1. Pb₄SeTe₃ (space group P4/mmm), under biaxial strain of -3% in the (110) plane: GGA-PBEsol strain-induced change in total energy 26.95 meV/atom, mean biaxial stress (tension positive) -4.870 GPa
2. In₂GaTe₃ (space group P-3m1), under biaxial strain of -1% in the (0001) plane: vdW-DF2 (remark: doubtful) strain-induced change in total energy 0.992 meV/atom
3. Ag₂Zn (space group I4/mmm), under biaxial strain of -1.2% in the (100) plane: HSE (remark: doubtful) strain-induced change in total energy 1.056 meV/atom
4. SnSi2Ge3 (space group P3m1), -1.5% biaxial strain in the (0001) plane, other dimensions held: r²SCAN strain-induced change in total energy 6.578 meV/atom, mean biaxial stress (tension positive) -2.878 GPa
5. stannite-type Cu₂HgSiTe₄, uniaxial [100] strain of +1.6%: r²SCAN strain-induced change in total energy 0.953 meV/atom, axial stress under uniaxial loading (tensile positive) 0.691 GPa
6. alpha-ZnP₂, biaxially strained by +3% in the (001) plane, cell otherwise fixed: PET-OMat-S (machine-learned potential) strain-induced change in total energy 16.97 meV/atom, mean biaxial stress (tension positive) 4.187 GPa
7. HfRhNiCu (space group Pmmm), under biaxial strain of +1.6% in the (001) plane: r²SCAN+rVV10 (remark: doubtful) strain-induced change in total energy 6.634 meV/atom
8. NaRb₂TlF₆ (space group R-3), under biaxial strain of -2.25% in the (0001) plane: TM strain-induced change in total energy 4.326 meV/atom, mean biaxial stress (tension positive) -1.524 GPa